With HSE, we obtain for InSn2Sb [I-42d] (remark: doubtful: it includes the strain energy of another functional's geometry) a heat of formation of 0.0 eV/atom. With SCAN, we obtain for ZrMo2O8 [C2/c] (remark: doubtful: it includes the strain energy of another functional's geometry) a heat of formation of -2.6 eV/atom. Calculations on Cu2Ag2EuSrGe4 [C222, No. 21] with r²SCAN yield a heat of formation of -0.4 eV/atom. Calculations on Pb$_2$SrCaTe$_4$ [P2/m] with GGA-PBEsol yield a heat of formation of -1.0 eV/atom. Calculations on Pd3Tl2Se2 [R-3m] with r²SCAN+SOC yield a heat of formation of -0.4 eV/atom. With r²SCAN, we obtain for SrPb2Te3 [P-3m1] a heat of formation of -1.0 eV/atom. With SevenNet-0 (machine-learned potential), we obtain for Sc$_2$TiAs$_3$ [I4/mmm] a heat of formation of -1.2 eV/atom. With GGA-PBEsol, we obtain for Cs$_4$Rb$_4$Te$_3$Se [I4mm] a heat of formation of -1.0 eV/atom. Calculations on Ag4TeSe2S3 [C2/m] with r²SCAN yield a heat of formation of -0.1 eV/atom. Calculations on TlBO3 [R-3c] with LDA (remark: doubtful: it includes the strain energy of another functional's geometry) yield a heat of formation of -1.8 eV/atom. Calculations on CrMo$_2$Co$_5$ [Cmmm] with optB88-vdW (remark: doubtful: it includes the strain energy of another functional's geometry) yield a heat of formation of 0.0 eV/atom. Calculations on La$_3$AuGa$_3$Ge$_2$ [P$\bar{6}$2m] with HSE (remark: doubtful: it includes the strain energy of another functional's geometry) yield a heat of formation of -0.8 eV/atom. With PBEsol+D3, we obtain for Cu3AgCd2Ge2S4Se4 [C2] (remark: doubtful: it includes the strain energy of another functional's geometry) a heat of formation of -0.3 eV/atom. With GGA-PBEsol, we obtain for Zn4HfSn3O12 [P-1] a heat of formation of -1.9 eV/atom. Calculations on Cu$_3$AgZn$_2$Si$_2$S$_8$ [C2] with LDA (remark: doubtful: it includes the strain energy of another functional's geometry) yield a heat of formation of -0.6 eV/atom. Calculations on AuAgCu$_2$ [Pmmm] with rVV10 (remark: doubtful: it includes the strain energy of another functional's geometry) yield a heat of formation of 0.0 eV/atom. Calculations on InGa$_5$PAs$_5$ [Cm] with r²SCAN yield a heat of formation of -0.4 eV/atom. Calculations on a two-dimensional structure of Hf$_2$TaSe$_6$ [C2/m] (number of layers: 1) with HSE06+D3(BJ) (remark: doubtful: it includes the strain energy of another functional's geometry) yield a heat of formation of -1.1 eV/atom. Calculations on Ag$_3$In$_2$GaSe$_6$ [C2/m] with SG4 yield a heat of formation of -0.3 eV/atom. Calculations on HMnCl3 [P-1] with rVV10 (remark: not the ground state) yield a heat of formation of -1.0 eV/atom. Calculations on Sc$_3$GeN [P4/mbm] with GGA-PBEsol yield a heat of formation of -1.3 eV/atom. Calculations on HfSi$_2$ [P6$_2$22] with HSE (remark: doubtful: it includes the strain energy of another functional's geometry) yield a heat of formation of -0.5 eV/atom. Calculations on Y$_4$Ir$_3$Au [P4/mmm] with OFR2 (remark: doubtful: it includes the strain energy of another functional's geometry) yield a heat of formation of -0.9 eV/atom. With r²SCAN-L, we obtain for Cs$_2$VCl$_4$Br$_2$ [I4/mmm] (remark: doubtful: it includes the strain energy of another functional's geometry) a heat of formation of -1.7 eV/atom.